Computed values

Be1 Mn1 O2 (#122), in the BeCdO2 lattice
functional: HSE06
mean distance to the nearest neighbour: 1.821 Å
mean distance from the Mn site to its 4 nearest neighbours: 2.131 Å

O6 Sc1 Ta1 Zr1 (#102), shear strain of +2.25% between the [001] and [110] directions
functional: r²SCAN
mean distance to the nearest neighbour: 2.017 Å
shortest distance from Sc to its first shell of neighbours: 2.101 Å
longest distance from Sc to its first shell of neighbours: 2.148 Å

Pt3 Re1 Sc2 Si4 (#115), in the Y2RePt3Si4 lattice
functional: GGA-PBEsol
mean distance to the nearest neighbour: 2.551 Å
mean distance from the Sc site to its 16 nearest neighbours: 3.187 Å

Fe1 Mo1 O4 (#63), in the CuMoO4 lattice
functional: r²SCAN
mean distance to the nearest neighbour: 1.819 Å
mean distance from the Fe site to its 4 nearest neighbours: 2.051 Å

K6OSe2 (P-3m1), +3% shear strain between [1-100] and [0001]
functional: HSE06
mean distance to the nearest neighbour: 2.749 Å
shortest distance from K to its first shell of neighbours: 2.578 Å
longest distance from K to its first shell of neighbours: 2.579 Å

Bi2 O6 Te1 (#64), ε_biax = -3% in the (100) plane, all other strains zero
functional: r²SCAN
mean distance to the nearest neighbour: 2.043 Å
shortest distance from O to its first shell of neighbours: 1.856 Å
longest distance from O to its first shell of neighbours: 2.294 Å

Au1 Hf1 Pd1 (#107), in the HfPdCu lattice
functional: r²SCAN
mean distance to the nearest neighbour: 2.749 Å
mean distance from the Au site to its 10 nearest neighbours: 2.774 Å

C26H20N2O4Se4 (#15), in the C26H20N2O4S4 lattice
functional: rVV10
mean distance to the nearest neighbour: 1.233 Å
mean distance from the Se site to its 2 nearest neighbours: 1.899 Å

Au1 La1 Pb1 (#186), shear strain of +0.75% between the [1-100] and [0001] directions
functional: r²SCAN
mean distance to the nearest neighbour: 2.995 Å
shortest distance from Au to its first shell of neighbours: 2.912 Å
longest distance from Au to its first shell of neighbours: 3.214 Å

rock-salt BaO, shear strain of +3% between the [001] and [110] directions
functional: HSE06
mean distance to the nearest neighbour: 2.764 Å
shortest distance from O to its first shell of neighbours: 2.764 Å
longest distance from O to its first shell of neighbours: 2.765 Å

Nb3Ru3Ga2 (R3m), on the lattice of V3Ru3Ga2
functional: r²SCAN
mean distance to the nearest neighbour: 2.553 Å
mean distance from the Nb site to its first shell of neighbours: 2.671 Å

GaBAs2 (Cm), on the lattice of AlBAs2
functional: r²SCAN
mean distance to the nearest neighbour: 2.198 Å
mean distance from the Ga site to its 4 nearest neighbours: 2.395 Å

HfTiN2 (Pmmn), on the lattice of HfZrN2
functional: r²SCAN
mean distance to the nearest neighbour: 2.227 Å
mean distance from the Ti site to its 6 nearest neighbours: 2.285 Å

Mo15 Ru1 (#221), in the Ta15Ru lattice
functional: r²SCAN
mean distance to the nearest neighbour: 2.837 Å
mean distance from the Mo site to its first shell of neighbours: 2.972 Å

TaMnAl2 (P4/mmm), on the lattice of VMnAl2
functional: GGA-PBEsol
mean distance to the nearest neighbour: 2.550 Å
mean distance from the Ta site to its 12 nearest neighbours: 2.767 Å

Ca3 Ge1 Se4 (#123), in the Ca3SnSe4 lattice
functional: r²SCAN
mean distance to the nearest neighbour: 2.952 Å
mean distance from the Ge site to its 6 nearest neighbours: 2.967 Å

Bi4 Pb4 Se5 Te5 (#6), ε_biax = +2.4% in the (001) plane, all other strains zero
functional: r2SCAN+rVV10
mean distance to the nearest neighbour: 3.047 Å
shortest distance from Bi to its first shell of neighbours: 2.868 Å
longest distance from Bi to its first shell of neighbours: 3.329 Å

Fe1 Hf1 Li1 O6 Sn1 (#146), in the LiFeHfTiO6 lattice
functional: HSE06
mean distance to the nearest neighbour: 1.986 Å
mean distance from the Sn site to its 3 nearest neighbours: 1.995 Å

Cu1 Ga4 Pd1 Ti2 (#38), in the Ti2PdAuGa4 lattice
functional: r²SCAN
mean distance to the nearest neighbour: 2.593 Å
mean distance from the Cu site to its 9 nearest neighbours: 2.666 Å

Co1 In1 Mg1 Zr1 (#216), in the MgZrIrIn lattice
functional: r²SCAN
mean distance to the nearest neighbour: 2.857 Å
mean distance from the Co site to its 8 nearest neighbours: 2.857 Å

Mg1 Pd4 Pt4 (#139), in the MgPd4Au4 lattice
functional: r²SCAN
mean distance to the nearest neighbour: 2.783 Å
mean distance from the Pt site to its 12 nearest neighbours: 2.833 Å

MnFe4Co4Ni (P4mm), +3% uniaxial strain along [110], other dimensions held
functional: GGA-PBEsol
mean distance to the nearest neighbour: 2.449 Å
shortest distance from Ni to its first shell of neighbours: 2.464 Å
longest distance from Ni to its first shell of neighbours: 2.535 Å

C5H6N2O4 (#2), ε_biax = +3% in the (010) plane, all other strains zero
functional: HSE06+D3
mean distance to the nearest neighbour: 1.106 Å
shortest distance from O to its first shell of neighbours: 0.987 Å
longest distance from O to its first shell of neighbours: 1.263 Å

As2 Ti1 V1 (#26), in the VCrAs2 lattice
functional: r²SCAN
mean distance to the nearest neighbour: 2.405 Å
mean distance from the Ti site to its 10 nearest neighbours: 2.677 Å